Task: estimate the HSE06 on r2SCAN+rVV10 geometries result for B3 (zinc blende) Al<sub>0.75</sub>Sc<sub>0.25</sub>N substitutionally doped with 8.33 cation% Si and 8.33 anion% C (stress-free, one quasi-random Al32Sc12Si4C4N44 cell) (remark: not checked against measurements).
Answer: energy difference from the wurtzite phase, E − E<sub>wurtzite</sub> 107.2 meV per formula unit

Q: What does r2SCAN meta-GGA give for an O atom (bonded to 1 In and 3 Zn; to 1 In and 2 Zn without the defect; 3.65 Å from the defect) at interstitial H (charge -1; as a hydroxyl; nearest metals Zn at 2.5 Å, In at 2.5 Å, Zn at 2.5 Å, Zn at 2.6 Å and In at 2.7 Å) in amorphous phase of In-Ga-Zn-O with 2:1:3 cation stoichiometry (remark: not checked against measurements; a learned potential made the glass; it may ionize in a larger cell; metals trap two of the electrons, and in HSE06 such forms are almost never as stable as charge +1; without the cell's charged background, about 0.2 eV higher per unit of positive charge; with the core hole its sign may differ)?
A: The O 1s binding energy shift without final-state effects, relative to the O average in the defect-free film is 0.04 eV and the initial-state O 1s core-level binding energy shift relative to the same atom in the defect-free structure is 0.13 eV.

Task: estimate the HSE06-D3(BJ)//r2SCAN+rVV10 result for the etch step (*CH2)SiF3 + HF(g) + NH3(g) → *CH3 + NH3(g) + SiF4(g) (HF breaking the last Si-C back bond, with NH3 as the proton's relay) on (101)-oriented α-cristobalite SiO<sub>2</sub> with 4.9 single surface silanol groups per square nanometer (1.63 nm² cell) (remark: not checked against measurements; a proton is already shared or passed in the adsorbed state).
Answer: energy of co-adsorption of both molecules prior to reaction (exothermic negative) -1.58 eV

Task: estimate the r2SCAN ΔSCF on r2SCAN+rVV10 geometries result for a Cl atom (bonded to 3 Cu of the surface) of the adsorbed product of the step BCl3 → BCl2* + Cl* on pristine Cu(111) (coverage 1.14 per nm²) (remark: not checked against measurements; the product may have lower forms).
Answer: Cl 2p3/2 binding energy shift relative to Cl bonded to B in gas-phase BCl<sub>3</sub> (work function of the adsorbate-free surface added) -3.66 eV, Cl 2p3/2 BE shift, initial-state part (adsorbate-free surface WF added, reference: Cl bonded to B in gas-phase BCl<sub>3</sub>) -0.23 eV and Cl 2p3/2 BE shift due to final-state effects, referenced to Cl bound to B in BCl<sub>3</sub> vapor (WF of the adsorbate-free surface added to the BE) -3.43 eV

Q: What does r2SCAN meta-GGA give for an O atom (bonded to 3 In and 1 Zn; 3.99 Å from the defect) at an O vacancy (charge 0; the missing O was bonded to 3 In; nearest metals In at 1.8 Å, In at 1.9 Å, In at 2.4 Å, Zn at 3.0 Å and In at 3.8 Å) in a-InZnO (In:Zn = 5:1) (remark: not checked against measurements; a learned potential made the glass; with the core hole its sign may differ)?
A: The O 1s binding energy shift without final-state effects, relative to the O average in the defect-free film is -0.06 eV and the initial-state O 1s core-level binding energy shift relative to the same atom in the defect-free structure is 0.00 eV.

Task: estimate the HSE06 hybrid DFT result for the Co<sub>Ti</sub> defect in rutile (TiO<sub>2</sub>) (charge -1, spin 2, about D2h symmetry, nucleus: O with 2 Ti at 1.93 to 1.94 Å and 1 Co at 1.97 Å, 1.97 Å from the atom with the most spin, mean of 2 alike) (remark: the ground state is unsure).
Answer: ¹⁷O A<sub>iso</sub> -16.6 MHz, anisotropic ¹⁷O hyperfine coupling constant b (A∥ = a + 2b) -2.69 MHz, ¹⁷O NQCC -2.66 MHz, electric field gradient asymmetry parameter 0.62, local spin population from Voronoi analysis 0.122 electrons and s-orbital spin population in the atom's PAW sphere 0.008 electrons

Task: estimate the HSE06 hybrid DFT result for a nearest-neighbor F<sub>O</sub>–Sc<sub>Hf</sub> pair in polar orthorhombic HfO<sub>2</sub> (space group Pca2<sub>1</sub>) (charge +1, spin 1/2, on the O site with 3 Hf at a mean 2.10 Å, about C1 symmetry, nucleus: O with 2 Hf at 2.14 to 2.24 Å and 1 Sc at 2.27 Å, with the most spin) (remark: a lower, rearranged state exists; the electron may be partly the host's own).
Answer: atomic p spin population ρ<sub>p</sub> (PAW sphere) 0.652 electrons

Task: estimate the LAK on r2SCAN geometries result for GaAlAs<sub>2</sub> (P-4m2) with a substitutional Zn concentration of 3.4×10²⁰/cm³ (3.12% of Ga lattice sites) (ordered alloy, periodic array of neutral dopants, at the undoped r2SCAN lattice, no spin-orbit coupling) (remark: not checked against measurements).
Answer: p/N<sub>A</sub> 1

Task: estimate the harmonic transition-state theory on RPBE//rev-vdW-DF2 result for the reaction CH3OH* → CH2OH* + H* on Ir(211) precovered with 9.1 CO per nm² (1.09 nm² cell) (remark: the layer rearranges into a higher form than its reference, and a lower one may exist).
Answer: log10 k<sub>b</sub> (s⁻¹ per site, unit coverages) at 300 °C 8.8

Q: What does HSE06 on r2SCAN+rVV10 geometries give for Mg-doped tetragonal (P42/nmc) Hf<sub>0.5</sub>Zr<sub>0.5</sub>O<sub>2</sub> with Mg on 6.25% of cation sites and compensating vacancies on 3.12% of O sites (clamped to the polar phase's (001) plane at -2% biaxial strain, in its own lowest orientation, one quasi-random Hf15Zr15Mg2O62 cell) (remark: the same calculation in r2SCAN+rVV10 missed its lab check)?
A: The energy above the polar Pca2_1 film is -9.7 meV per formula unit.

Task: estimate the r2SCAN+rVV10 result for the etch step (*N)2SiF2 + CHF3(g) → (*N)SiF3 + *N(CHF2) (CHF3 breaking the Si-N back bond; once the site has reacted with 1 HF; the site also has a dative bond to *NH2) on β-Si<sub>3</sub>N<sub>4</sub>(0001) surface with 6.0 NH<sub>2</sub> groups and 6.0 NH groups per nm² (1.50 nm² cell) (remark: charges from the smooth valence density).
Answer: net atomic charge of the reacting Si in the TS from Bader analysis 3.21 e, net atomic charge of the reacting N in the TS from Bader analysis -2.06 e, net atomic charge of the reacting C in the TS from Bader analysis 1.45 e and net atomic charge of the reacting F in the TS from Bader analysis -0.83 e

Task: estimate the transition-state theory on r2SCAN+rVV10 result for the reaction Y-O + NH3 → Y-NH2 + H-O of one molecule with one Y-O bond in amorphous Y2Si2O7 (at one 2.37 Å bond picked as typical, with the attacked Y bonded to 7 O, and the leaving O to 1 Si and 2 Y at angles of 87° and 129° to the bond) (remark: not checked against measurements; a learned potential made the glass; other bonds change too; may be several orders of magnitude too high; the search is unsure in glasses with a metal; rough, as the saddle's unstable mode wasn't resolved; the attacked bond doesn't fully break; no tunnelling or back reaction).
Answer: log10 of the rate constant in s⁻¹ from the pre-reaction complex at 25 °C 1.1 and log₁₀ k<sub>eff</sub> (effective rate per bond in s⁻¹, equilibrium with 1 bar gas, 25 °C) -38.3

Q: What does harmonic transition-state theory on optB88-vdW//rev-vdW-DF2 give for the Al(CH<sub>3</sub>)<sub>2</sub>ClI* → Al(CH<sub>3</sub>)<sub>2</sub>I* + Cl* step on Al-terminated D0₂₃-ZrAl<sub>3</sub>(110) (remark: the same calculation in rev-vdW-DF2 missed its lab check on barriers)?
A: The base-10 logarithm of the forward reaction rate constant in s⁻¹ at 200 °C is 6.4, the base-10 logarithm of the forward reaction rate constant in s⁻¹ at 300 °C is 7.6, the base-10 logarithm of the forward reaction rate constant in s⁻¹ at 400 °C is 8.4 and the log10 k<sub>b</sub> (s⁻¹ per site, unit coverages) at 300 °C is 6.8.

Task: estimate the LAK ΔSCF on r2SCAN geometries result for a Ga atom (with a share of the trapped electrons; neighbours O at 1.86, 1.93 and 1.93 Å; nearest metal Ga at 2.55 Å; 1.32 Å from the defect) at an O vacancy (charge 0; the missing O was bonded to 2 Ga and 1 Zn; nearest metals Ga at 1.3 Å, Ga at 1.5 Å, Zn at 3.1 Å, Ga at 3.9 Å and In at 3.9 Å) in low-density amorphous structure of InGaZnO<sub>4</sub> at 5.24 grams per cubic centimetre (remark: not checked against measurements; a learned potential made the glass).
Answer: gallium 2p core-level binding energy minus its mean value in the film without defects -0.43 eV

Task: estimate the PBEsol on r2SCAN+rVV10 geometries result for TiO<sub>2</sub>:P (anatase, 4 P in place of Ti plus 1 vacant Ti site per 16 f.u.) (lowest arrangement found, stress-free, space group P1, the ideal anatase cell's axes a ≤ b) (remark: not checked against measurements).
Answer: average titanium Born charge along a 6.08 e, mean Born charge of titanium in the b direction 5.02 e, mean Born effective charge Z*<sub>cc</sub> of Ti 5.04 e, average phosphorus Born charge along a 4.16 e, mean Born charge of phosphorus in the b direction 4.51 e and mean Born effective charge Z*<sub>cc</sub> of P 3.53 e

Q: What does optB88-vdW//rev-vdW-DF2 give for the reaction Ti(CH3)Cl3* → Ti(CH2)Cl3* + H* on Si-terminated C54-TiSi2(111) precovered with 8.8 CH3 per nm² (1.36 nm² cell) (remark: the same calculation in rev-vdW-DF2 missed its lab check on clean surfaces' barriers; the surface itself rearranges; the layer rearranges into a higher form than its reference, and a lower one may exist; may include a further rebuilding of the surface; the clean surface was searched harder than the layer; it binds differently on the clean surface)?
A: The E<sub>TS</sub>(covered) − E<sub>TS</sub>(clean), both relative to the gas phase is 1.81 eV.